First-principles data

C1 Ga2 Ti6 [P4/mmm, #123] | HSE06 | elastic stiffness coefficient c33: 216.2 GPa | elastic stiffness coefficient c44: 89.75 GPa | Poisson's ratio νH in the Hill approximation: 0.249 | longitudinal sound velocity vl (polycrystalline): 6.998 km/s | isotropic aggregate VS: 4.043 km/s | Debye temperature from elastic wave velocities: 541.8 K
Al3 Cu1 Pt2 [P-3m1, #164] | HSE06 | elastic stiffness coefficient c33: 314.8 GPa | elastic stiffness coefficient c44: 58.10 GPa | Poisson's ratio νH in the Hill approximation: 0.335 | longitudinal sound velocity vl (polycrystalline): 4.950 km/s | isotropic aggregate VS: 2.465 km/s | Debye temperature from elastic wave velocities: 341.9 K
In1 Sb3 Ti2 [P-4m2, #115] | PBEsol | elastic stiffness coefficient c33: 179.6 GPa | elastic stiffness coefficient c44: 49.55 GPa | unscreened plasma energy averaged over polarisation directions: 3.309 eV | basal-plane Drude plasma energy ħω_p: 3.824 eV | c-axis unscreened plasma energy: 1.897 eV | product of resistivity and electron mean free path, averaged over directions: 20.36 10⁻¹⁶ Ω m²
Pd2 Sc1 Si2 [I4/mmm, #139] | PBEsol | elastic stiffness coefficient c33: 248.6 GPa | elastic stiffness coefficient c44: 54.76 GPa | Poisson's ratio νH in the Hill approximation: 0.365 | longitudinal sound velocity vl (polycrystalline): 5.616 km/s | isotropic aggregate VS: 2.590 km/s | Debye temperature from elastic wave velocities: 346.7 K